{"formula": "VTiTbN4", "sg": "P4/nmm, #129", "xc": "r2SCAN", "formation energy [eV/atom]": -1.33}